Simulation summary

Crystal & Space group & System & Functional & Remark & Result \\
\hline
monoclinic hafnia & - & nearest-neighbor V_O–H_i pair, on the O site with 3 Hf neighbours at a mean 2.08 Å, net spin 1 μB at charge 0 and 0 μB at charge -1, in a metastable form at charge -1 & DFT-r2SCAN & one charge is never the lowest (negative U); one vibration describes it poorly; from an extrapolated curve; such barriers missed their lab check, and real ones can be far lower & classical capture barrier from the configuration-coordinate curves (electron capture at charge 0) 0.26 eV \\
monoclinic gallium(III) oxide & - & nearest-neighbor Ti_Ga–V_O pair, on the Ga site with 6 O neighbours at a mean 2.00 Å and the O site with 3 Ga neighbours at a mean 1.87 Å, net spin 1 μB at charge +2 and 0 μB at charge +1, in a metastable form at charge +2 & DFT-r2SCAN & one charge is never the lowest (negative U); the pair isn't bound at some charges; such barriers missed their lab check, and real ones can be far lower & classical capture barrier from the configuration-coordinate curves (electron capture at charge +2) 0.20 eV; Marcus capture barrier (electron capture at charge +2) 0.23 eV \\
diamond cubic silicon & Fd-3m & nearest-neighbor C_i–F_i pair, net spin 1 μB at charge 0 and 0 μB at charge -1 & DFT-HSE06 & such barriers missed their lab check, and real ones can be far lower & classical capture barrier from the configuration-coordinate curves (electron capture at charge 0) 0.21 eV; Marcus capture barrier (electron capture at charge 0) 0.21 eV; Marcus capture barrier (hole capture at charge -1) 0.96 eV \\
wurtzite gallium nitride & P63mc & nearest-neighbor Mg_Ga–V_N pair, net spin 0 μB at charge +2 and 1 μB at charge +1 & DFT-r2SCAN & one charge is never the lowest (negative U); from an extrapolated curve; such barriers missed their lab check, and real ones can be far lower & classical capture barrier from the configuration-coordinate curves (electron capture at charge +2) 0.40 eV \\